Cd2SnGeP4 [I-4] by strained cells' stresses (r2SCAN) -> input longitudinal modulus for the AMSET calculation 116 GPa
monoclinic CdTe3 [C2/c], temperature: 600, bands: hse06, carriers: holes, doping: 19 by strained cells' stresses (r2SCAN+rVV10) -> input longitudinal modulus for the AMSET calculation 50 GPa